Calculated properties

With DFT-PBEsol, we obtain for a (10-10)-oriented surface of trigonal Hf2N (dihafnium nitride) [P-3m1, trigonal] (11.1 Å thick film) a DOS within ~0.2 eV of EF of 0.964 states/eV per atom.
With DFT (r2SCAN), we obtain for hexagonal MoNiCu [P-6m2, hexagonal] a DOS within ~0.2 eV of EF of 0.391 states/eV per atom and an average Fermi velocity of 4.528 10⁵ m/s.
With DFT-PBEsol, we obtain for a (1 1 0)-oriented tetragonal CoNi5Cu4 surface [P4/mmm, tetragonal] (5.2 Å thick film) a DOS within ~0.2 eV of EF of 1.363 states/eV per atom and a largest on-site spin moment of 1.914 Bohr magnetons.
Calculations on the (11-20) surface of CuZnOS [P3m1] (10.0 Å film) with vdW-DF2 yield a DOS within ~0.2 eV of EF of 0.534 states/eV per atom.
With DFT (r2SCAN), we obtain for the (100) surface of LaPdSb2 [P4/nmm] (6.7 Å film) a DOS within ~0.2 eV of EF of 0.725 states/eV per atom.
With DFT-PBEsol, we obtain for a (1 1 0)-oriented tetragonal Au5Cu3 surface [P4/mmm, tetragonal] (10.0 Å thick film) a DOS within ~0.2 eV of EF of 0.280 states/eV per atom.
With DFT (r2SCAN), we obtain for the (110) surface of MoFe2Al [Fm-3m] (4.1 Å film) (remark: not the ground state; doubtful) a DOS within ~0.2 eV of EF of 0.822 states/eV per atom, a spin polarization around the Fermi energy of -55.82 % and a largest on-site spin moment of 2.009 Bohr magnetons.
With DFT (r2SCAN), we obtain for orthorhombic Ta4Au [Fmmm, orthorhombic] a DOS within ~0.2 eV of EF of 0.907 states/eV per atom.